DFT results

When the (11-20) surface plane of InAl3N2As2 [#156] (5.5 Å film) is calculated with LDA (remark: doubtful: it includes the strain energy of another functional's geometry), the surface energy per unit area is 0.80 J/m2.

We ran PBEsol on the (11-20) surface plane of HgZn4S3Te2 [#160] (6.1 Å film) and found that its theoretical band gap is 1.69 eV.